First-principles data

At the HSE06-D3//r2SCAN+rVV10 level, SiH(NMe2)3 adsorbed on amorphous Si3N4 with 4.3 NH2 and 4.3 NH per nm² (coverage 0.86 per nm², intact) (remark: not checked against measurements; one small patch, and a learned potential made the glass; the surface is metastable, as it has a lower form) shows an adsorption energy E_ads (negative = exothermic) of -0.93 eV.
At the HSE06-D3//r2SCAN+rVV10 level, tricarbonyl(1,3-cyclohexadiene)ruthenium adsorbed on Si(100)-(2×1), with one H on each dimer atom (associative (non-dissociative) adsorption at 0.85 nm⁻²) (remark: not checked against measurements) shows an adsorption energy E_ads (negative = exothermic) of -0.60 eV.
According to RPBE//rev-vdW-DF2, SiO on Mo(321) (remark: the same calculation in rev-vdW-DF2 missed its lab check) has an E_ads (negative if bound) of -3.88 eV and a formation energy taking H2O(g), SiH4(g) and H2(g) as reference states of -2.53 eV.
According to r2SCAN+rVV10, EtSH adsorbed on bare Si0.5Ge0.5(100), with buckled dimers (p(2×2)) (coverage 0.82 per nm², intact) (remark: this method missed its lab check; one random arrangement of the alloy) has an adsorption energy E_ads (negative = exothermic) of -1.41 eV.
According to ωB97M-V//r2SCAN+rVV10, HBr adsorbed on fluorinated anatase TiO2(101), with 5.2 terminal F and 5.2 bridging F per nm² (associative (non-dissociative) adsorption at 0.86 nm⁻²) (remark: not checked against measurements) has an adsorption energy E_ads (negative = exothermic) of -0.20 eV.
At the r2SCAN+rVV10 level, PF3 adsorbate on a hydroxylated α-Al2O3(0001) surface with a bridging OH coverage of 15.3 per nm² (associative (non-dissociative) adsorption at 0.73 nm⁻²) (remark: not checked against measurements) shows an adsorption energy E_ads (negative = exothermic) of -0.50 eV.
At the RPBE-D3//r2SCAN+rVV10 level, HF adsorbed on amorphous SiO2 with 4.1 F per nm² (associative (non-dissociative) adsorption at 0.69 nm⁻²) (remark: not checked against measurements; one small patch, and a learned potential made the glass; the surface is metastable, as it has a lower form) shows an adsorption energy E_ads (negative = exothermic) of -0.26 eV.
According to rev-vdW-DF2, Al(CH3)F2 adsorbed on W(110) (remark: this method missed its lab check; some starts fell apart, so it may be short-lived) has an E_ads (negative if bound) of -1.86 eV and a formation energy relative to Al(s), CH4(g), HF(g) and H2(g) of -3.91 eV.